PbTaO3 [Pm-3m] (at 20 GPa) was studied in CHGNet 0.3.0 (machine-learned potential), where its volume equals 12 Å³/atom.